Computed values

Crystal; Space group; Theory; Formation energy [eV atom⁻¹]
monoclinic La11Co5Zn3; No. 8; DFT-r2SCAN; -0.05
rhombohedral Sc3Ni6SiB2; No. 166; DFT-r2SCAN; -0.65
orthorhombic HgIBr (mercury(II) bromide iodide); No. 33; r²SCAN+rVV10; -0.41
rhombohedral Gd4Fe9Co5; No. 166; DFT-PBE; -0.10